Calculated properties

HSE12s+SOC predicts that the Ir-Pt-Al compound IrPt4Al5 in P4/m, #83 has a calculated electronic band gap of 0.00 eV. HSEsol predicts that the titanium germanide TiGe in Imm2, #44 (constrained to the SnGe lattice) (remark: doubtful) has a calculated electronic band gap of 0.31 eV. r2SCAN predicts that the Zr-Sn compound Zr2Sn in P4/nmm, #129 has a calculated electronic band gap of 0.00 eV. HSE06 predicts that the V-Mn-Ru compound V2MnRu3 in P4/mmm, #123 (remark: not the ground state) has a calculated electronic band gap of 0.00 eV.